First-principles data

When NpNaPo₂ (R-3m) is calculated with r²SCAN+rVV10, the effective mass of electrons is 0.36 m₀.

We ran r²SCAN+rVV10 on Hg₃Cs₂Cl₈ (C2/m) and found that its effective mass of electrons is 0.74 m₀.